First-principles data

r2SCAN meta-GGA predicts that palladium in an interstitial position in B4C (space group Cm, monoclinic) has a nearest-neighbor Pd-B distance (charge state +2) of 1.96 Å, a nearest-neighbor Pd-B distance (charge state +1) of 1.96 Å, a nearest-neighbor Pd-B distance (charge state 0) of 2.00 Å and a nearest-neighbor Pd-B distance (charge state -2) of 1.96 Å.